Q: What does DFT (PBE) give for In2Al5As5Sb2 (R3m) (-1% biaxial strain in the (0001) plane)?
A: The hole effective mass mh* harmonically averaged over directions is 0.135 mₑ, the elastic strain energy is 2.093 meV per atom and the ⟨σ∥⟩ (tension positive) is -1.249 GPa.

Q: What does DFT (r2SCAN) give for monoclinic ZrO2 (P21/c) (-0.75% uniaxial strain along [010]) (remark: doubtful)?
A: The hole effective mass mh* harmonically averaged over directions is 2.552 mₑ.

Q: What does RPBE give for tetragonal TaAlCa2O6 (I4/m) (at 12 GPa) (remark: doubtful)?
A: The hole effective mass mh* harmonically averaged over directions is 2.041 mₑ.

Q: What does DFT (PBEsol) give for Na2Mg2CS (P4mm)?
A: The hole effective mass mh* harmonically averaged over directions is 0.951 mₑ.

Task: estimate the DFT (r2SCAN) result for PbGeSi4N8 (Pm).
Answer: hole effective mass mh* harmonically averaged over directions 1.448 mₑ

Q: What does DFT-LDA give for orthorhombic CdCsClI2 (Pmmm) (+1% biaxial strain in the (010) plane, other dimensions held)?
A: The hole effective mass mh* harmonically averaged over directions is 0.628 mₑ.

Task: estimate the rSCAN result for tetragonal TiPbSr2O6 (I4/m) (remark: doubtful).
Answer: hole effective mass mh* harmonically averaged over directions 2.318 mₑ

Q: What does DFT-LDA give for trigonal Ge2Y2Te5 (P-3m1) (-1% uniaxial strain along [1-100])?
A: The hole effective mass mh* harmonically averaged over directions is 0.325 mₑ, the elastic strain energy is 0.663 meV per atom and the uniaxial stress (tension positive) is -0.719 GPa.